Simulation summary

* an O vacancy near the interface of monoclinic HfO2(001) on amorphous SiO2, 6.0 Å into the amorphous SiO2 from interface 1, total charge +1, reaction: Si-H-Si → Si-Si + H on a nearby anion: DFT (r2SCAN) (remark: one path at one site in one model; only H's modes are counted; not checked against measurements) ZPE correction to the forward barrier (H) -0.087 eV, zero-point correction to the forward migration or reaction barrier for ²H -0.062 eV, ΔZPE of the reverse barrier with hydrogen -0.149 eV, zero-point correction to the reverse barrier with deuterium -0.106 eV, reaction ZPE change, products minus reactants, with ¹H 0.062 eV, ΔE_ZPE (reaction, D) 0.044 eV
* undercoordinated Si atom with three O neighbours near the interface in model 3 of SiO2 on Si(001), 3.6 Å into the amorphous SiO2 from interface 2, total charge 0, reaction: Si• + NH3 → Si-NH2 + H: DFT (r2SCAN) (remark: one path at one site in one model; the bonds that change differ from those named; the products have a lower arrangement; only H's modes are counted; not checked against measurements) ZPE correction to the forward barrier (H) -0.294 eV, zero-point correction to the forward migration or reaction barrier for ²H -0.208 eV, ΔZPE of the reverse barrier with hydrogen 0.010 eV, zero-point correction to the reverse barrier with deuterium 0.007 eV, reaction ZPE change, products minus reactants, with ¹H -0.304 eV, ΔE_ZPE (reaction, D) -0.215 eV
* oxygen vacancy near the interface between Al2O3 and As-terminated In0.5Ga0.5As(001), 2.8 Å into the amorphous Al2O3 from interface 1, the upper As-terminated (001) face of In0.5Ga0.5As against Al2O3, total charge +1, reaction: H in the O vacancy → the vacancy + H on a nearby anion: DFT (r2SCAN) (remark: one path at one site in one model; only H's modes are counted; not checked against measurements) ZPE correction to the forward barrier (H) -0.084 eV, zero-point correction to the forward migration or reaction barrier for ²H -0.059 eV, ΔZPE of the reverse barrier with hydrogen -0.129 eV, zero-point correction to the reverse barrier with deuterium -0.091 eV, reaction ZPE change, products minus reactants, with ¹H 0.044 eV, ΔE_ZPE (reaction, D) 0.031 eV
* near-interface N dangling bond back-bonded to two Si and one Ga for Si3N4 on polar GaN faces, 1.3 Å into the amorphous Si3N4 from interface 1, the Ga face, (0001), of GaN against Si3N4, total charge 0, reaction: N• + H2 → N-H + H: DFT (r2SCAN) (remark: one path at one site in one model; the start was held apart, and is no minimum; the H2 is bound to the site; the released atom ends up bonded, not free; a doubtful saddle; no saddle lies above both ends; only H's modes are counted; not checked against measurements) ZPE correction to the forward barrier (H) 0.000 eV, zero-point correction to the forward migration or reaction barrier for ²H 0.000 eV, ΔZPE of the reverse barrier with hydrogen -0.114 eV, zero-point correction to the reverse barrier with deuterium -0.081 eV, reaction ZPE change, products minus reactants, with ¹H 0.114 eV, ΔE_ZPE (reaction, D) 0.081 eV
* O vacancy near the interface of amorphous Al2O3 on the (001) surface of bixbyite In2O3, 4.8 Å into the bixbyite In2O3 from interface 2, total charge +1, reaction: H in the O vacancy → the vacancy + H on a nearby anion: DFT (r2SCAN) (remark: one path at one site in one model; only H's modes are counted; not checked against measurements) ZPE correction to the forward barrier (H) -0.028 eV, zero-point correction to the forward migration or reaction barrier for ²H -0.020 eV, ΔZPE of the reverse barrier with hydrogen -0.161 eV, zero-point correction to the reverse barrier with deuterium -0.114 eV, reaction ZPE change, products minus reactants, with ¹H 0.133 eV, ΔE_ZPE (reaction, D) 0.094 eV
* silicon dangling bond back-bonded to three silicon atoms near the interface of Al2O3 with Si(001), 0.9 Å into the Si from interface 1, the upper (001) face of Si against Al2O3, total charge 0, reaction: Si• + H2O → Si-OH + H: DFT (r2SCAN) (remark: one path at one site in one model; the bonds that change differ from those named; the released atom ends up bonded, not free; only H's modes are counted; not checked against measurements) ZPE correction to the forward barrier (H) -0.198 eV, zero-point correction to the forward migration or reaction barrier for ²H -0.140 eV, ΔZPE of the reverse barrier with hydrogen -0.111 eV, zero-point correction to the reverse barrier with deuterium -0.078 eV, reaction ZPE change, products minus reactants, with ¹H -0.087 eV, ΔE_ZPE (reaction, D) -0.062 eV
* non-defect O atom near the interface of a-InGaZnO4 with an a-SiO2 overlayer (interface model 2), 2.3 Å into the amorphous InGaZnO4 from interface 1, total charge +1, reaction: O-H → H on another O, sought towards the channel's middle: DFT (r2SCAN) (remark: one path at one site in one model; only H's modes are counted; not checked against measurements) ZPE correction to the forward barrier (H) -0.137 eV, zero-point correction to the forward migration or reaction barrier for ²H -0.097 eV, ΔZPE of the reverse barrier with hydrogen -0.144 eV, zero-point correction to the reverse barrier with deuterium -0.102 eV, reaction ZPE change, products minus reactants, with ¹H 0.007 eV, ΔE_ZPE (reaction, D) 0.005 eV
* a Ge dangling bond (backed by three O) near the interface of nitrided GeO2 on Ge(001), 5.1 Å into the amorphous GeO2 from interface 1, total charge +1, reaction: Ge-H + H on an anion → bare Ge + H2: DFT (r2SCAN) (remark: one path at one site in one model; a route with other bond changes is lower; a doubtful saddle; no saddle lies above both ends; more than one step, with one saddle converged; only H's modes are counted; not checked against measurements) ZPE correction to the forward barrier (H) -0.172 eV, zero-point correction to the forward migration or reaction barrier for ²H -0.121 eV, ΔZPE of the reverse barrier with hydrogen 0.000 eV, zero-point correction to the reverse barrier with deuterium 0.000 eV, reaction ZPE change, products minus reactants, with ¹H -0.172 eV, ΔE_ZPE (reaction, D) -0.121 eV
* near-interface oxygen vacancy in a-Al2O3/a-InGaZn4O7, 1.4 Å into the amorphous InGaZn4O7 from interface 2, total charge 0, reaction: the O vacancy + H2 → 2 H on its cations: DFT (r2SCAN) (remark: one path at one site in one model; the reactants have a lower arrangement; only H's modes are counted; not checked against measurements) ZPE correction to the forward barrier (H) -0.105 eV, zero-point correction to the forward migration or reaction barrier for ²H -0.075 eV, ΔZPE of the reverse barrier with hydrogen -0.039 eV, zero-point correction to the reverse barrier with deuterium -0.027 eV, reaction ZPE change, products minus reactants, with ¹H -0.067 eV, ΔE_ZPE (reaction, D) -0.047 eV
* a C dangling bond (backed by three Si) near the interface of Al2O3 on 4H-SiC(0001), 1.0 Å into the 4H-SiC from interface 2, the C face, (000-1), of 4H-SiC against Al2O3, total charge +1, reaction: among the atoms of C-H + H on an anion, a step that breaks C-H, O-Al and O-H and forms C-H, O-H and Al-O: DFT (r2SCAN) (remark: one path at one site in one model; a more direct path may be much lower; only H's modes are counted; not checked against measurements) ZPE correction to the forward barrier (H) -0.195 eV, zero-point correction to the forward migration or reaction barrier for ²H -0.138 eV, ΔZPE of the reverse barrier with hydrogen -0.201 eV, zero-point correction to the reverse barrier with deuterium -0.142 eV, reaction ZPE change, products minus reactants, with ¹H 0.006 eV, ΔE_ZPE (reaction, D) 0.004 eV
* three-N-backed Al dangling-bond trap near Si3N4 on polar-face Al0.25Ga0.75N, 0.7 Å into the Al0.25Ga0.75N from interface 1, the metal face, (0001), of Al0.25Ga0.75N against Si3N4, total charge +1, reaction: Al-H + H on an anion → bare Al + H2: DFT (r2SCAN) (remark: one path at one site in one model; only H's modes are counted; not checked against measurements) ZPE correction to the forward barrier (H) -0.118 eV, zero-point correction to the forward migration or reaction barrier for ²H -0.084 eV, ΔZPE of the reverse barrier with hydrogen -0.028 eV, zero-point correction to the reverse barrier with deuterium -0.020 eV, reaction ZPE change, products minus reactants, with ¹H -0.090 eV, ΔE_ZPE (reaction, D) -0.064 eV
* •C≡C3 dangling-bond defect centered on a top-layer Si site near the SiO2/4H-SiC{0001} interface (model 4), 0.9 Å into the 4H-SiC from interface 1, the Si face, (0001), of 4H-SiC against SiO2, total charge 0, reaction: C-H → bare C + H on a nearby anion: DFT (r2SCAN) (remark: one path at one site in one model; the products have a lower arrangement; only H's modes are counted, with one too many at the saddle; the same calculation in HSE06 missed its lab check) ZPE correction to the forward barrier (H) -0.074 eV, zero-point correction to the forward migration or reaction barrier for ²H -0.052 eV, ΔZPE of the reverse barrier with hydrogen -0.056 eV, zero-point correction to the reverse barrier with deuterium -0.039 eV, reaction ZPE change, products minus reactants, with ¹H -0.018 eV, ΔE_ZPE (reaction, D) -0.013 eV
* O vacancy close to the SiO2/GaN interface for the two polar orientations of GaN, 0.7 Å into the amorphous SiO2 from interface 1, the Ga face, (0001), of GaN against SiO2, total charge 0, reaction: the O vacancy + H2 → 2 H on its cations: DFT (r2SCAN) (remark: one path at one site in one model; only H's modes are counted; not checked against measurements) ZPE correction to the forward barrier (H) -0.017 eV, zero-point correction to the forward migration or reaction barrier for ²H -0.012 eV, ΔZPE of the reverse barrier with hydrogen -0.048 eV, zero-point correction to the reverse barrier with deuterium -0.034 eV, reaction ZPE change, products minus reactants, with ¹H 0.031 eV, ΔE_ZPE (reaction, D) 0.022 eV
* SiO2 on biaxially strained Si0.75Ge0.25(001) (in-plane lattice constant of Si), Si dangling bond (backed by two Si and one Ge, a model of the Pb1 centre) near the interface, 1.0 Å into the Si0.75Ge0.25 from interface 1, total charge 0, reaction: Si-H + HF → Si-F + H2: DFT (r2SCAN) (remark: one path at one site in one model; the reactants have a lower arrangement; the products have a lower arrangement; only H's modes are counted; not checked against measurements) ZPE correction to the forward barrier (H) -0.103 eV, zero-point correction to the forward migration or reaction barrier for ²H -0.073 eV, ΔZPE of the reverse barrier with hydrogen -0.027 eV, zero-point correction to the reverse barrier with deuterium -0.019 eV, reaction ZPE change, products minus reactants, with ¹H -0.075 eV, ΔE_ZPE (reaction, D) -0.053 eV
* •N=Si2 center near the interface of Si2N2O on Si(001), 4.7 Å into the amorphous Si2N2O from interface 2, total charge +1, reaction: N-H + H on an anion → bare N + H2: DFT (r2SCAN) (remark: one path at one site in one model; more than one step, with one saddle converged; only H's modes are counted; not checked against measurements) ZPE correction to the forward barrier (H) -0.343 eV, zero-point correction to the forward migration or reaction barrier for ²H -0.242 eV, ΔZPE of the reverse barrier with hydrogen -0.155 eV, zero-point correction to the reverse barrier with deuterium -0.110 eV, reaction ZPE change, products minus reactants, with ¹H -0.188 eV, ΔE_ZPE (reaction, D) -0.133 eV
* interface between Si4O5N2 and Si(001), Si dangling bond (backed by three Si, a model of the Pb1 centre) near the interface, 1.0 Å into the Si from interface 2, total charge 0, reaction: Si-H → bare Si + H on a nearby anion: DFT (r2SCAN) (remark: one path at one site in one model; the end is hardly a minimum; only H's modes are counted, with one too many at the saddle; the same calculation in HSE06 missed its lab check) ZPE correction to the forward barrier (H) -0.032 eV, zero-point correction to the forward migration or reaction barrier for ²H -0.023 eV, ΔZPE of the reverse barrier with hydrogen -0.067 eV, zero-point correction to the reverse barrier with deuterium -0.047 eV, reaction ZPE change, products minus reactants, with ¹H 0.035 eV, ΔE_ZPE (reaction, D) 0.025 eV
* a regular O atom near the interface of amorphous Al2O3 on amorphous InGa3Zn2O8, 6.5 Å into the amorphous InGa3Zn2O8 from interface 2, total charge +1, reaction: O-H → H on another O, sought towards the channel's middle: DFT (r2SCAN) (remark: one path at one site in one model; the reactants have a lower arrangement; only H's modes are counted; not checked against measurements) ZPE correction to the forward barrier (H) -0.140 eV, zero-point correction to the forward migration or reaction barrier for ²H -0.099 eV, ΔZPE of the reverse barrier with hydrogen -0.141 eV, zero-point correction to the reverse barrier with deuterium -0.099 eV, reaction ZPE change, products minus reactants, with ¹H 0.000 eV, ΔE_ZPE (reaction, D) 0.000 eV
* Si dangling-bond defect with one Si-O and two Si-Si back bonds near the interface between the HfO2/SiO2 gate dielectric and Si(001) (model 2), 0.5 Å into the Si from interface 1, the upper (001) face of Si against SiO2, total charge +1, reaction: Si-H + H on an anion → bare Si + H2: DFT (r2SCAN) (remark: one path at one site in one model; the reactants have a lower arrangement; only H's modes are counted; the same calculation in HSE06 missed its lab check) ZPE correction to the forward barrier (H) -0.158 eV, zero-point correction to the forward migration or reaction barrier for ²H -0.112 eV, ΔZPE of the reverse barrier with hydrogen 0.061 eV, zero-point correction to the reverse barrier with deuterium 0.043 eV, reaction ZPE change, products minus reactants, with ¹H -0.219 eV, ΔE_ZPE (reaction, D) -0.155 eV
* oxygen atom at a regular site near the amorphous Al2O3/amorphous In3GaZn2O8 interface, 1.4 Å into the amorphous In3GaZn2O8 from interface 2, total charge +1, reaction: O-H → H on another O, sought towards the channel's middle: DFT (r2SCAN) (remark: one path at one site in one model; only H's modes are counted; not checked against measurements) ZPE correction to the forward barrier (H) -0.134 eV, zero-point correction to the forward migration or reaction barrier for ²H -0.095 eV, ΔZPE of the reverse barrier with hydrogen -0.138 eV, zero-point correction to the reverse barrier with deuterium -0.098 eV, reaction ZPE change, products minus reactants, with ¹H 0.004 eV, ΔE_ZPE (reaction, D) 0.003 eV
* single oxygen vacancy near the interface between (100)-oriented orthorhombic Hf0.5Zr0.5O2 and the amorphous SiO2 beneath it, 0.3 Å into the orthorhombic Hf0.5Zr0.5O2 from interface 1, total charge +1, reaction: H in the O vacancy → the vacancy + H on a nearby anion: DFT (r2SCAN) (remark: one path at one site in one model; only H's modes are counted; not checked against measurements) ZPE correction to the forward barrier (H) -0.107 eV, zero-point correction to the forward migration or reaction barrier for ²H -0.076 eV, ΔZPE of the reverse barrier with hydrogen -0.170 eV, zero-point correction to the reverse barrier with deuterium -0.120 eV, reaction ZPE change, products minus reactants, with ¹H 0.062 eV, ΔE_ZPE (reaction, D) 0.044 eV
* a regular Si-O bond near the interface of amorphous La2O3 on amorphous SiO2, 2.7 Å into the amorphous SiO2 from interface 1, total charge 0, reaction: Si-O + H2O → Si-OH + H-O: DFT (r2SCAN) (remark: one path at one site in one model; more than one step, with one saddle converged; only H's modes are counted, with one too many at the saddle; not checked against measurements) ZPE correction to the forward barrier (H) 0.002 eV, zero-point correction to the forward migration or reaction barrier for ²H 0.001 eV, ΔZPE of the reverse barrier with hydrogen 0.023 eV, zero-point correction to the reverse barrier with deuterium 0.016 eV, reaction ZPE change, products minus reactants, with ¹H -0.021 eV, ΔE_ZPE (reaction, D) -0.015 eV
* near-interface oxygen vacancy in a-HfO2/a-InGa3Zn2O8, 5.5 Å into the amorphous HfO2 from interface 2, total charge 0, reaction: the O vacancy + H2 → 2 H on its cations: DFT (r2SCAN) (remark: one path at one site in one model; the start was held apart, and is no minimum; the H2 is bound to the site; may include a change elsewhere in the stack; more than one step, with one saddle converged; a lower spin state wasn't relaxed; only H's modes are counted; not checked against measurements) ZPE correction to the forward barrier (H) -0.056 eV, zero-point correction to the forward migration or reaction barrier for ²H -0.040 eV, ΔZPE of the reverse barrier with hydrogen -0.105 eV, zero-point correction to the reverse barrier with deuterium -0.074 eV, reaction ZPE change, products minus reactants, with ¹H 0.048 eV, ΔE_ZPE (reaction, D) 0.034 eV